With PET-OMat-S (machine-learned potential), we obtain for Zr₆IrBiSb in P6̄, #174 a vt (polycrystal) of 2.295 km s⁻¹ and a Debye temperature ΘD from the average sound velocity of 271.1 K.
Calculations on MgSi₂O₅ in Cmcm, #63 with DFT-PBEsol yield a vt (polycrystal) of 4.886 km s⁻¹ and a Debye temperature ΘD from the average sound velocity of 766.5 K.
With MACE-MPA-0 (machine-learned potential), we obtain for Ti2NiPd5 in I4/mmm a vt (polycrystal) of 3.147 km s⁻¹ and a Debye temperature ΘD from the average sound velocity of 427.0 K.
With PET-OMat-S (machine-learned potential), we obtain for Hf₂Ti₃MoSi₄ in Pm, #6 a vt (polycrystal) of 3.749 km s⁻¹ and a Debye temperature ΘD from the average sound velocity of 489.7 K.
With EAM (force field), we obtain for CuAg₅Al₉ in C2, #5 (remark: doubtful: it relaxed to a cell whose proportions differ from the given one's by over 8%) a vt (polycrystal) of 2.397 km s⁻¹ and a Debye temperature ΘD from the average sound velocity of 316.4 K.
Calculations on MgY₂Ni₉ in R3m, #160 with DFT (r2SCAN) yield a vt (polycrystal) of 2.961 km s⁻¹ and a Debye temperature ΘD from the average sound velocity of 412.9 K.
Calculations on Al2Si2O7 in C2/m with DFT-PBEsol yield a vt (polycrystal) of 4.821 km s⁻¹ and a Debye temperature ΘD from the average sound velocity of 751.9 K.
Calculations on Hf₃ZrNi₄Au₂ in Amm2, #38 with PET-OMat-S (machine-learned potential) yield a vt (polycrystal) of 2.174 km s⁻¹ and a Debye temperature ΘD from the average sound velocity of 286.8 K.
Calculations on GaAlSb₂ in I4̄2d, #122 with DFT-PBEsol yield a vt (polycrystal) of 2.482 km s⁻¹ and a Debye temperature ΘD from the average sound velocity of 267.8 K.
With PET-OMAD-S (machine-learned potential), we obtain for Na₂CdSiSeS₃ in Cm, #8 a vt (polycrystal) of 2.086 km s⁻¹ and a Debye temperature ΘD from the average sound velocity of 251.2 K.
Calculations on Gd₄MnFe₃Si₄ in I4̄2m, #121 with MACE-MPA-0 (machine-learned potential) yield a vt (polycrystal) of 2.564 km s⁻¹ and a Debye temperature ΘD from the average sound velocity of 322.8 K.
Calculations on BaSrIn₄P₄ in P2/m, #10 with PET-MAD-S 1.6 (machine-learned potential) yield a vt (polycrystal) of 2.576 km s⁻¹ and a Debye temperature ΘD from the average sound velocity of 282.5 K.